Computed values

| compound | symmetry | functional | mean energy of a set of vacancies [eV] |
|---|---|---|---|
| PrNiGe | Pnma | DFT (r2SCAN) | 1.44 |
| NiBi3 | Pnma | r2SCAN+rVV10 | 0.30 |